Compound, Space group, Theory, Bulk modulus by the RPA [GPa]
Pt3Th, #221, the RPA on the bulk modulus (on r2SCAN's orbitals), 195